First-principles data

We ran r²SCAN+rVV10 on a surface Al atom (bonded to 5 O; 2.4 Å below the adsorbate-free surface's top heavy atom) beside intact adsorbed PH3 on bare amorphous Al2O3 (coverage 0.90 per nm²) (remark: one small patch, and a learned potential made the glass) and found that its shortest bond length Al-O is 1.78 Å and its longest bond length Al-O is 2.04 Å.